Calculated properties

rev-vdW-DF2//r2SCAN+rVV10 predicts that the etch step (*Ge)SiCl3 + H(g) → *Ge• + SiHCl3(g) (H• breaking the last Si-Ge back bond, from the Si side; once the site has reacted with 2 Cl2) on Cl-covered Si₀.₅Ge₀.₅(100) surface (2×1, 1 Cl on each dimer atom) (at a site with one Si that starts bonded to Cl at 2.07, Cl at 2.07, Cl at 2.08, Cl at 2.69 and Ge at 2.55 Å, whose 2.55 Å bond breaks, 1.22 nm² cell) (remark: not checked against measurements; includes the strain of a crowded layer; one random arrangement of the alloy) has a reactant adsorption energy (negative if bound) of -0.07 eV and an energy of reaction for the most favourable site examined, with reactants and products at infinite separation of -3.51 eV.

r2SCAN+rVV10 gives Ta(NtBu)(NEt2)3 adsorbed on bare β-Si3N4(0001) (molecular adsorption, coverage 0.67 nm⁻²) (remark: the surface is metastable, as it has a lower form) an adsorbate net charge from Bader analysis of -0.07 e and an adsorption-induced change in vacuum level, ΔE_vac of -1.80 eV.

DFT (r2SCAN) predicts that the carbon–copper complex (C_O–Cuᵢ) in monoclinic HfO₂ (q = -1, 4-fold coordinated O site, host O–Hf bond lengths 2.14–2.25 Å) (remark: such values missed their lab check) has an initial-state O 1s BE shift vs. pristine bulk (one atom at 2.4 Å from the defect center, lower-valued of 2 distinct environments there) of -0.22 eV, an initial-state O 1s core-level shift (CLS, binding-energy scale) from pristine bulk for one atom in the shell 2.4 Å from the defect center, higher in value of the shell's 2 site classes of 0.32 eV, an initial-state O 1s BE shift vs. pristine bulk (one atom at 2.6 Å from the defect center, lower-valued of 2 distinct environments there) of -0.48 eV, an initial-state O 1s core-level shift (CLS, binding-energy scale) from pristine bulk for one atom in the shell 2.6 Å from the defect center, higher in value of the shell's 2 site classes of -0.21 eV, an O 1s binding energy shift relative to defect-free bulk in the initial-state approximation (single atom 2.8 Å from the defect centre) of 0.57 eV and an O 1s binding energy shift relative to defect-free bulk in the initial-state approximation (single atom 2.9 Å from the defect centre) of -0.13 eV.

transition-state theory with Eckart tunneling on ωB97M-V//ωB97X-D3(BJ) predicts that the gas-phase ligand exchange Co(CH2CHCH2)(CO)3 + TiCl4 → CoCl(CO)3 + Ti(CH2CHCH2)Cl3 (remark: not checked against measurements; needs a change of spin, so may be far slower; another path, which needs no crossing of spins, may set the rate) has a log10 of the triplet-channel high-pressure limiting rate coefficient in cm³ molecule⁻¹ s⁻¹ at 100 °C of -24.9, a log10 of the triplet-channel high-pressure limiting rate coefficient in cm³ molecule⁻¹ s⁻¹ at 200 °C of -22.4, a log10 of the triplet-channel high-pressure limiting rate coefficient in cm³ molecule⁻¹ s⁻¹ at 300 °C of -20.8 and a log10 of the triplet-channel high-pressure limiting rate coefficient in cm³ molecule⁻¹ s⁻¹ at 400 °C of -19.6.

TASK predicts that W on Si's site near the interface of pseudomorphic Si0.75Ge0.25 on Si(001) (2.0 Å into the Si from interface 1, at a site bonded to 4 Si) (remark: one site in one model; shallow levels aren't counted) has a stable charge state at the VBM of Si₀.₇₅Ge₀.₂₅ of 0.00 e and a most stable defect charge when the Fermi energy is at the bottom of the Si₀.₇₅Ge₀.₂₅ conduction band of -1 e.

DFT-PBEsol predicts that diffusion of Si along the (112̄2)[11̄00] symmetric tilt GB in hcp Ru (remark: the same calculation in r2SCAN missed its lab check) has a diffusion activation energy along [11̄00], including any defect formation of 4.02 eV, a diffusion activation energy along [112̄3̄], including any defect formation of 3.75 eV, an activation energy in the easiest direction minus the bulk value of -0.87 eV and an Ea,gb(min) − Ea,bulk + ΔE_seg of -1.22 eV.

optB86b-vdW on r2SCAN geometries gives silver at an interstitial site (Agᵢ) in MoP in P6̄m2 (remark: not checked against measurements) a heat of solution of Ag from bulk silver of 7.26 eV.

LAK on r2SCAN geometries gives an O atom (bonded to 4 In at 2.14 to 2.37 Å) in amorphous In-Ga-Zn oxide (In:Ga:Zn = 3:1:1) (defect-free, quenched sample 6) (remark: such values missed their lab check; a learned potential made the glass) a NQCC C_Q for ¹⁷O of -2.85 MHz.

CCSD(T)//ωB97X-D3(BJ) predicts that the gas-phase dissociative ionization e⁻ + P(NCO)3 → P(NCO)2 + NCO⁺ + 2 e⁻ (remark: not checked against measurements) has a thermodynamic threshold energy at 0 K of 15.35 eV.

ωB97X-D3(BJ) gives the gas-phase abstraction Rh(EtCp)(CO)2 + OH → Rh(cyclo[C(CH₂CH₂)CHCHCHCH])(CO)₂ + H₂O a change in entropy from reactants to products at 298 K and 1 bar of 14.9 J/(mol K) and a ΔZPE_rxn of -6.5 kJ/mol.

DFT (r2SCAN) gives vacancy-assisted nickel migration in CoSi₂ in Fm3̄m (starting from an Ni_Si–V_Si pair, whose minimum-energy arrangement puts Ni on the Co sublattice) a Bader charge of Ni in the lowest-energy configuration of -0.70 e, a magnetic moment of Ni in the lowest-energy state of 0 μ_B, a relaxation volume Ω_rel of the lowest-energy state of -6.8 Å3, a closest Ni-Si contact in the lowest-energy structure of 2.27 Å and a closest Ni-Co contact in the lowest-energy structure of 2.61 Å.

PBEsol on HSE06 geometries predicts that a tin-vacancy complex (SnC–VC) in diamond (C) (charge 0, spin 1, about D3d symmetry, nucleus: C with 4 C at 1.52 to 1.55 Å, 2.4 Å from the atom with the most spin, mean of 12 alike) has an isotropic ¹³C hyperfine coupling constant of 4.14 MHz, an anisotropic ¹³C HFC A_aniso (A∥ = A_iso + 2A_aniso) of 1.16 MHz and a N↑ − N↓ in the atom's Voronoi cell of 0.016 electrons.

RPBE on r2SCAN geometries predicts that vacancy-assisted antimony migration in Al₃Sc in Pm3̄m (on the Al sublattice, in a pair with one Al vacancy) (remark: the same calculation in r2SCAN missed its lab check) has an activation energy of diffusion at a fixed vacancy concentration of 0.60 eV.

PBE0-D3(BJ)//ωB97X-D3(BJ) gives the gas-phase protolysis SiCl(CH3)2(OCH3) + CH3OH → SiCl(CH3)(OCH3)2 + CH4 an enthalpy change of the reaction at 298 K of -106.6 kJ/mol.

r2SCAN+rVV10//rev-vdW-DF2 gives NH₂ coadsorbed with EtCp on Rh(211) (EtCp preadsorbed at 1.7 nm⁻²) (A = 1.78 nm²) (remark: the same calculation in rev-vdW-DF2 missed its lab check on clean surfaces; the slab's lower magnetic state isn't used; the clean surface's cell may differ in width) a change in adsorbate binding energy from the clean surface (positive = weakened, negative = strengthened) of 0.09 eV.

DFT-PBEsol predicts that the band of the bend of SiH bonded to Ge and two Si (mixed with the wag of PH2 bonded to Ge; 3 modes per cell) at the reacting site after the step PH3(g) → PH2* + H* (at two bonded surface atoms (bare Ge and bare Ge)) on otherwise H-covered Si(110) (1.3 nm² cell) (remark: not checked against measurements; the product may have lower forms) has a surface-normal component of the infrared intensity per cell of 3.3 km/mol.